Calculated properties

formula  symmetry  case  theory  remark  result
boron nitride  P63/mmc, no. 194  layered hexagonal, tensile strain along [10-10], remaining stress components relaxed to zero  rev-vdW-DF2  not checked against measurements  nominal tensile strain at the stress maximum 17.5 %
non-crystalline In–Ga–Zn oxide with [In]:[Ga]:[Zn] = 4:1:1  -  O atom (bonded to 4 In; 2.90 Å from the defect) at an O vacancy with one H 2.9 Å away (charge -1; as H on metal; the missing O was bonded to 3 In and 1 Zn; the metals nearest to the vacant site are In at 1.9 Å, In at 2.1 Å, Zn at 2.2 Å, In at 2.2 Å and In at 3.6 Å)  r²SCAN  not checked against measurements; a learned potential made the glass; it may ionize in a larger cell; metals trap two of the electrons, and in HSE06 such forms are almost never as stable as charge +1; without the cell's charged background, about 0.2 eV higher per unit of positive charge; with the core hole its sign may differ  O 1s binding energy shift in the initial-state approximation, relative to the O mean in the pristine film 0.41 eV; initial-state O 1s core-level shift (CLS) from the same atom's binding energy in the pristine structure 0.05 eV
alpha-alumina  -  Y_Al–O_i pair, charge-state-specific ground-state geometry  HSE  the supercell may bias an open shell's anisotropy; not checked against measurements  (+2/+1) charge transition level above the VBM at -1.5% hydrostatic volume change 0.169 eV; (+2/+1) charge transition level above the VBM at +1.5% hydrostatic volume change 0.290 eV; ε(+2/+1) − E_VBM at -2% biaxial (001) strain 0.041 eV; ε(+2/+1) − E_VBM at +2% biaxial (001) strain 0.237 eV; Fermi level above E_V at which the stable charge state changes between +2 and +1, for the lowest-energy defect orientation at -1% strain under uniaxial stress along [100] 0.189 eV; Fermi level above E_V at which the stable charge state changes between +2 and +1, for the lowest-energy defect orientation at +1% strain under uniaxial stress along [100] 0.254 eV
CH2CH2I adsorbed on CH2CHCH2-precovered Ru(0001) with 2.9 CH2CHCH2 per nm²  -  1.02 nm² of surface per periodic cell  rev-vdW-DF2  an adsorbed state may be short-lived  net QTAIM charge on the adsorbate -0.24 e; ΔWF on adsorption -0.36 eV; largest harmonic frequency of the adsorbed species 3046 1/cm